DFT results

orthorhombic Rh2Ga (space group Pnma) by r2SCAN -> shear modulus 87 GPa, Young's modulus 232 GPa
trigonal BaVTeO6 (space group P-31c) by r2SCAN -> flatness of the equilibrium shape 1
hexagonal calcium monophosphide (space group P-62m), (11-20) surface plane by band alignment (HSE06, as a correction to r2SCAN+rVV10) (remark: from the mean of two faces 0.5 eV apart) -> margin for making hydrogen at pH 7 by HSE06 3.18 eV, margin for making oxygen at pH 7 by HSE06 -3.38 eV, limiting margin for splitting neutral water by HSE06 at the most stable face -3.38 eV
MoIr2 (space group Cmcm) by r2SCAN -> root-mean-square Fermi velocity 4.69 10⁵ m/s, plasma frequency along a 2.92 eV, plasma frequency along b 4.04 eV, plasma frequency along c 6.43 eV
Zn3(BO3)(PO4) (space group Pna21) by r2SCAN -> formation energy -2.11 eV per atom
TbFeSi2 (space group P21/m) by r2SCAN -> density 6.89 g/cm³, energy above competing phases -15 meV/atom, states at Fermi level 0.36 per eV per atom
FeCoSi (space group Pnma) by r2SCAN -> root-mean-square Fermi velocity 3.88 10⁵ m/s, plasma frequency along a 4.41 eV, plasma frequency along b 5.02 eV, plasma frequency along c 4.93 eV
tetragonal Sr2Ti2O5Cl2 (space group I4/mmm) by the study of doping limits (r2SCAN+rVV10, against HSE06's band edges) -> n-type doping limit below the conduction-band bottom 0.12 eV